Calculated properties

Crystal	Case	Functional	Remark	Result
adsorbate-free (100) surface of Si₀.₅Ge₀.₅ with p(2×2)-ordered tilted dimers	surface Si atom (bonded to 2 Si and Ge, and to O of the adsorbate; 0.7 Å below the adsorbate-free surface's top heavy atom) beside intact adsorbed HCOOH, 0.82 nm⁻² coverage	PBEsol ΔSCF on r²SCAN+rVV10 geometries	one random arrangement of the alloy	Si 2p3/2 binding energy (referenced to the vacuum level of the adsorbate-free surface, calibrated to one measured line) 105.10 eV; binding energy offset of the silicon 2p3/2 photoemission peak from the substrate's own peak 0.81 eV
clean β-Si₃N₄(0001) slab	surface Si atom (bonded to 3 N, and to N of the adsorbate; 0.4 Å below the adsorbate-free surface's top heavy atom) beside intact adsorbed N2, 0.67 nm⁻² coverage	HSE06 ΔSCF on r²SCAN+rVV10 geometries	its lab check passed, but had no case like this; the surface is metastable, as it has a lower form	Si 2p3/2 binding energy (referenced to the vacuum level of the adsorbate-free surface, calibrated to one measured line) 107.62 eV; binding energy offset of the silicon 2p3/2 photoemission peak from the substrate's own peak 0.81 eV
(101) surface of α-cristobalite SiO₂ bearing 2.4 trimethylsiloxy and 2.4 OH groups per square nanometer	surface Si atom (bonded to O and 2 C, and to O of the adsorbate; 1.2 Å below the adsorbate-free surface's top heavy atom) beside reacted trifluoroacetylacetone (enol) (turned into C6H8F3O2 (with CH3 from the slab, on Si)), 0.61 nm⁻² coverage	r²SCAN ΔSCF on r²SCAN+rVV10 geometries	its lab check passed, but had no case like this; one of several forms of this termination; other products may be lower	Si 2p3/2 binding energy (referenced to the vacuum level of the adsorbate-free surface, calibrated to one measured line) 106.47 eV; binding energy offset of the silicon 2p3/2 photoemission peak from the substrate's own peak -1.37 eV; initial-state component of the Si 2p3/2 binding energy shift with respect to the substrate line -1.12 eV; final-state component of the Si 2p3/2 CLS (referenced to the substrate line) -0.25 eV